Computed values

NiRh6Ga (C2/m) / DFT (r2SCAN) / ΔHf -0.16 eV atom⁻¹
Y3Pd8In (R3m, No. 160) / DFT (r2SCAN) / ΔHf -0.76 eV atom⁻¹
Ca2BiNiO6 (P2_1/m, No. 11) / r²SCAN+U / ΔHf -1.93 eV atom⁻¹
Cr2O5 (P212121) / r²SCAN+U / ΔHf -1.73 eV atom⁻¹
Pr5Fe2O12 (C2/m) / r²SCAN+U / ΔHf -2.87 eV atom⁻¹
Rb2PaI4Br2 (C2/m, No. 12) / r²SCAN+rVV10 / ΔHf -1.60 eV atom⁻¹
Ba5PBr5 (C2/m) / r²SCAN+rVV10 / ΔHf -2.02 eV atom⁻¹
La5In2Bi2 (Cmce, No. 64) / r²SCAN+rVV10 / ΔHf -0.90 eV atom⁻¹
Ca3Th2PuAs6 (C2/m, No. 12) / r²SCAN+rVV10 / ΔHf -1.50 eV atom⁻¹
K2Sc2Sb2S (I4/mmm, No. 139) / r²SCAN+rVV10 / ΔHf -1.24 eV atom⁻¹
Rh2GeAs (Pmc2_1, No. 26) / DFT (r2SCAN) / ΔHf -0.60 eV atom⁻¹
Ba4PuN5 (I4) / DFT (r2SCAN) / ΔHf -0.84 eV atom⁻¹
YNiGa3 (I-4m2) / DFT (r2SCAN) / ΔHf -0.57 eV atom⁻¹
K2NaCeCl6 (P2_1/c, No. 14) / r²SCAN+U / ΔHf -2.41 eV atom⁻¹
CsInVBr6 (P312, No. 149) / r²SCAN+U+rVV10 / ΔHf -1.30 eV atom⁻¹
V2Ru3Ir3 (Pm, No. 6) / DFT (r2SCAN) / ΔHf -0.37 eV atom⁻¹
GdCoSi2 (Cmcm) / DFT (r2SCAN) / ΔHf -0.72 eV atom⁻¹
CuSc5Te8 (F-43m, No. 216) / r²SCAN+rVV10 / ΔHf -1.22 eV atom⁻¹
RbMgInBi2 (I-4m2, No. 119) / r²SCAN+rVV10 / ΔHf -0.43 eV atom⁻¹
LaIr2Ga2 (P4/nmm, No. 129) / DFT (r2SCAN) / ΔHf -0.82 eV atom⁻¹
C4H5N3O2 (P21/c) / r²SCAN+rVV10 / ΔHf -0.29 eV atom⁻¹
La6CP2S3 (C2/m, No. 12) / r²SCAN+rVV10 / ΔHf -1.90 eV atom⁻¹
SrIrPtGe2 (P4/nmm, No. 129) / DFT (r2SCAN) / ΔHf -0.79 eV atom⁻¹
Fe5Co3 (P2/m) / DFT (r2SCAN) / ΔHf -0.16 eV atom⁻¹
Rb3CeAc2O6 (C2/m, No. 12) / r²SCAN+U / ΔHf -2.86 eV atom⁻¹
PtRh5Se8 (F-43m) / DFT (r2SCAN) / ΔHf -0.44 eV atom⁻¹
RbMnScSe3 (Cmcm, No. 63) / r²SCAN+rVV10 / ΔHf -1.57 eV atom⁻¹
Sn3TeSe6 (P21/m) / r²SCAN+rVV10 / ΔHf -0.29 eV atom⁻¹
V2Fe (P-3m1, No. 164) / DFT (r2SCAN) / ΔHf -0.07 eV atom⁻¹
RbGeI3 (Pna2_1, No. 33) / r²SCAN+rVV10 / ΔHf -0.88 eV atom⁻¹
AlCrNbO6 (P4_2nm, No. 102) / r²SCAN+U / ΔHf -2.75 eV atom⁻¹
Ca5TaN5 (Pbcm, No. 57) / DFT (r2SCAN) / ΔHf -1.31 eV atom⁻¹